Calculated properties

Calculations on water-induced Si–F scission in Si(OH)3-F under aqueous conditions (2 further explicit waters, in pure water, associative path) with ωB97M-V/SMD//B3LYP-D4 (remark: this method missed its lab check; in ωB97M-V/SMD it lies below a neighboring minimum, so is no barrier from that side) yield a ΔG‡ of TS2 (2 H transfers) measured from the separated reactants at 25 °C of 63.9 kJ mol⁻¹.

With PBE0-D3(BJ)/SMD//B3LYP-D4, we obtain for F⁻-induced Si-N bond rupture with NH4⁺ present in the Si(CH3)2(NH2)-NHSiH3 cluster model of SiCN in aqueous media (3 further explicit waters, etchant at 1 mol/L, its parts already together, associative path) (remark: this method missed its lab check; in ωB97M-V/SMD it lies below a neighboring minimum, so is no barrier from that side) a free energy of the second transition state (Si–N bond breaking) relative to the isolated reactants at 25 °C of 39.4 kJ mol⁻¹.

With ωB97M-V/C-PCM//B3LYP-D4, we obtain for the aqueous oxidation of the In-P bond of In(OH)2(H2O)-PH2 (a cluster model of InP) by Br2 (3 further explicit waters, etchant at 1 mol/L, multistep oxidation) (remark: this method missed its lab check; no saddle was found, so a constrained structure stands in for it; in ωB97M-V/SMD it lies below a neighboring minimum, so is no barrier from that side; includes the metal's uptake of water; the metal may hold too few waters) a G_rel(TS2) at 25 °C (P–Br bond making, isolated reactants = 0) of -180.3 kJ mol⁻¹.

With PBE0-D3(BJ)/SMD//B3LYP-D4, we obtain for the aqueous SiH2F-GeH3 + F⁻ reaction (Si–Ge cleavage, SiGe cluster model) (3 further explicit waters, etchant at 1 mol/L, associative path) (remark: this method missed its lab check) a free energy of the second transition state (Si–Ge bond breaking) relative to the isolated reactants at 25 °C of 39.1 kJ mol⁻¹ and a ΔG(IM2) relative to isolated reactants (bond cleaved, new group on central atom, T = 25 °C) of 40.7 kJ mol⁻¹.

Calculations on the Si-O bond-breaking step in wet etching of SiO2 (modeled by the SiF3-OSi(OH)3 cluster) by liquid water (6 further explicit waters, in pure water, associative path) with PBE0-D3(BJ)/SMD//B3LYP-D4 (remark: this method missed its lab check; in ωB97M-V/SMD it lies below a neighboring minimum, so is no barrier from that side) yield a ΔG(separated reactants → TS2) at 25 °C (H transfer) of -13.3 kJ mol⁻¹.

With ωB97M-V/SMD//B3LYP-D4, we obtain for the aqueous Y(OH)F(H2O)-OY(OH)2(H2O) + F⁻ reaction (Y–O cleavage, Y2O3 cluster model) (3 further explicit waters, etchant at 1 mol/L, a path on which the metal first binds the new group) (remark: this method missed its lab check; in ωB97M-V/SMD it lies below a neighboring minimum, so is no barrier from that side; includes the metal's uptake of water; the metal may hold too few waters; forms with a further bridge, which can be much lower, were left out) a Gibbs free energy of TS2 (Y–O bond cleavage with H transfer) relative to the separated reactants at 25 °C of -54.9 kJ mol⁻¹.

With DLPNO-CCSD(T)/CBS//B3LYP-D4 plus ωB97M-V/SMD solvation, we obtain for the aqueous cleavage of the Si-Ge bond of SiH3-GeH3 (a cluster model of SiGe) by F⁻ with NH4⁺ (3 further explicit waters, etchant at 1 mol/L, its parts already together, associative path) (remark: this method missed its lab check; no saddle was found, so a constrained structure stands in for it) a free energy of the second transition state (Si–Ge bond breaking) relative to the isolated reactants at 25 °C of 67.1 kJ mol⁻¹ and a ΔG‡ for Si-O bond formation via TS3 measured from the separated reactants at 25 °C of 71.2 kJ mol⁻¹.

Calculations on Si-N bond breaking by H2O (aqueous, Si3N4 cluster model Si(NH2)2(OH)-NHSiH3) (1 further explicit water, in pure water, associative path) with DLPNO-CCSD(T)/CBS//B3LYP-D4 plus ωB97M-V/SMD solvation (remark: this method missed its lab check; in ωB97M-V/SMD it lies below a neighboring minimum, so is no barrier from that side) yield a ΔG(separated reactants → TS2) at 25 °C (H transfer) of 49.5 kJ mol⁻¹ and a Gibbs energy ΔG of transition state 3 (hydrogen transfer step) with respect to infinitely separated reactants at 25 °C of 49.9 kJ mol⁻¹.

With r2SCAN-D4/SMD//B3LYP-D4, we obtain for the aqueous cleavage of the Si-N bond of Si(NHSiH3)2(NH2)-NHSiH3 (a cluster model of silicon nitride) by HF2⁻ (3 further explicit waters, etchant at 1 mol/L, associative path) (remark: this method missed its lab check; in ωB97M-V/SMD it lies below a neighboring minimum, so is no barrier from that side) a ΔG‡ of TS2 (2 H transfers) measured from the separated reactants at 25 °C of 23.6 kJ mol⁻¹.